a free-standing (001) film of 6 cation layers cut from tetragonal (P42/nmc) ZrO2, indexed on a 3.6 × 3.6 × 5.2 Å cell, with 1 × (O replaced by NH) on each face per 26 Å² cell
functional: HSE06 on r2SCAN+rVV10 geometries
remark: not checked against measurements
surface energy per unit area (mean of both faces, relative to the crystal and free NH3 and H2O at 0 K): 1.9 J/m²
E − E_ref (ref.: bulk monoclinic P21/c with isolated NH3 and H2O at 0 K): 612.4 meV per cation
relative energy of the parent bulk polymorph, referenced to bulk monoclinic P21/c: 95.3 meV per cation
E_sub per O replaced by NH (referenced to the clean slab, NH3 consumed, H2O formed, negative if favored): 1.049 eV